Computed values

* Rb2Ti2O5 [Cmce, no. 64]: r2SCAN energy gain on self-trapping of an excess electron 0.46 eV, depth of the electron polaron state below the conduction band minimum 1.38 eV, depth of the self-trapped electron level on Ti 1.38 eV
* ThWCoSi2 [Cccm], (110) surface: r2SCAN γ_surf 1.8 J/m^2